* the reaction Ru(PhEt)(chd)* → Ru(cyclo[C(CH2CH2)CHCHCHCHCH])(chd)* + H* on Ru(10-15) precovered with 5.9 CO per nm², 1.69 nm² cell, PhEt: ethylbenzene, chd: 1,3-cyclohexadiene: harmonic transition-state theory on r2SCAN+rVV10//rev-vdW-DF2 (remark: the same calculation in rev-vdW-DF2 missed its lab check on clean surfaces' barriers; a bond is so stretched that an adsorbate may be little more than its pieces; an adsorbate's ring lies on the surface, and has nearly left its metal; may be too fast, as any rise to the separated fragments isn't counted) base-10 logarithm of the forward reaction rate constant in s⁻¹ at 200 °C 5.2, base-10 logarithm of the forward reaction rate constant in s⁻¹ at 300 °C 6.5, base-10 logarithm of the forward reaction rate constant in s⁻¹ at 400 °C 7.4
* reaction (CH3)2NNH2* → N(CH3)2* + NH2* on Ir(111) precovered with 2.5 Me-amd per nm², 1.61 nm² cell, Me-amd: N,N'-dimethylacetamidinate: harmonic transition-state theory on RPBE//rev-vdW-DF2 (remark: may be too fast, as any rise to the separated fragments isn't counted; the reactant is unbound in this method, so this means little) base-10 logarithm of the forward reaction rate constant in s⁻¹ at 200 °C 7.8, base-10 logarithm of the forward reaction rate constant in s⁻¹ at 300 °C 8.7, base-10 logarithm of the forward reaction rate constant in s⁻¹ at 400 °C 9.3
* C$_6$H$_6$_ad + O_ad → cyclo[CCHCHCHCHCH]_ad + OH_ad on Rh(100): harmonic transition-state theory on r2SCAN+rVV10//rev-vdW-DF2 (remark: the same calculation in rev-vdW-DF2 missed its lab check on barriers) log10(k$_f$/s⁻¹) at 200 °C, per site at unit coverages -1.3, log10(k$_f$/s⁻¹) at 300 °C, per site at unit coverages 1.0, log10(k$_f$/s⁻¹) at 400 °C, per site at unit coverages 2.6, log10 of the reverse rate constant in s⁻¹ at 300 °C, per site at unit coverages 9.0
* the reaction HCOOH* → COOH* + H* on Mo(321) precovered with 2.7 CH2CHCH2 per nm², 1.11 nm² cell: harmonic transition-state theory on r2SCAN+rVV10//rev-vdW-DF2 (remark: the same calculation in rev-vdW-DF2 missed its lab check on clean surfaces' barriers; the barrier may be too high, as the path starts above the reactants' lowest state) base-10 logarithm of the forward reaction rate constant in s⁻¹ at 200 °C 7.2, base-10 logarithm of the forward reaction rate constant in s⁻¹ at 300 °C 8.2, base-10 logarithm of the forward reaction rate constant in s⁻¹ at 400 °C 9.0, log10 of the reverse rate constant in s⁻¹ at 300 °C, per site at unit coverages 2.4